First-principles data

| Formula | System | Method | Remark | Result |
|---|---|---|---|---|
| Ru(0001) (clean surface) | RuO4 adsorbed on a full inhibitor layer of 3-hexyne (bound by hexyne → C6H9* + ½ H2; 3.2 per nm²), less one molecule per cell,, 1.57 nm² periodic slab model | r2SCAN+rVV10 | - | shortest distance from the molecule's O to the surface's Ru 2.08 angstrom; elevation of the precursor's Ru above the highest non-hydrogen atom of the undisturbed layer -1.3 angstrom; Bader net charge of the adsorbate -1.99 e |
| disordered RuO2 layer on Ru(0001), with 3.8 OH per nm² (a model of ruthenium's native oxide) | butylphosphonic acid adsorbed, 1.57 nm² cell | r2SCAN+rVV10 | a lower, reacted state exists; one patch of a glass that a learned potential made | shortest distance from the molecule's O to the surface's Ru 2.06 angstrom; shortest distance from the molecule's H to the surface's O 1.51 angstrom; percentage elongation of the most stretched O-H bond of the adsorbate 6 %; Bader net charge of the adsorbate 0.12 e |